Within PW91, S3 W1 in P4/ncc is found to have a calculated band gap of 1.02 eV.